Calculated properties

compound & system & method & remark & Ea,rev (from separately adsorbed products) [eV] \\
\hline
AlH(CH3)2* dissociation to Al(CH3)2* and H* on the Al/Sc-terminated Al3Sc(111) surface at a preadsorbed Cl coverage of 8.6 nm⁻² & 1.16 nm² cell & optB88-vdW//rev-vdW-DF2 & the same calculation in rev-vdW-DF2 missed its lab check on clean surfaces' barriers; the layer rearranges into a higher form than its reference, and a lower one may exist; the saddle has no imaginary mode on a rigid slab & 0.42 \\